spinel Co3O4 (100)/cubic ZnGa2O4 (100) interface by r²SCAN+rVV10 -> shortest distance across 1.90 Å, interface dipole -0.51 eV
interface between Na (110) and rock salt-structured LiF (001) by r²SCAN+rVV10 with HSE06 band edges -> electron barrier 4.55 eV
Zr2Si–Si (111) interface, with B segregation by r²SCAN with HSE06 band edges (remark: this method failed its lab check) -> electron barrier 0.39 eV, hole barrier 0.73 eV
YSi on BP(110) by r²SCAN with HSE06 band edges (remark: this method failed a lab check: a barrier's change between two contacts on one III–V crystal; this method failed a lab check: a barrier's change between two nitrides or other such compounds on Si or Ge) -> electron barrier 1.48 eV, hole barrier 0.47 eV
interface between Pt (111) and scheelite-structured HfGeO4 (112) by r²SCAN+rVV10 -> spacing 1.89 Å
amorphous-SiO2/mostly crystalline HfO2 interface with a layer of cerium oxide by r²SCAN with HSE06's opening (remark: a learned potential made the glass) -> calculated slab gap 2.709 eV
cubic LaPb3 (100) on top of monoclinic Zn3Mo2O9 (10-2) by r²SCAN+rVV10 with HSE06 band edges (remark: this method failed a lab check: a barrier's change between two metals on one substrate) -> electron barrier 0.76 eV, hole barrier 3.65 eV
Pm-3m HfRu(111) on P-3m1 TiS2(0001) by r²SCAN+rVV10 -> shortest distance across 2.29 Å, interface dipole -1.76 eV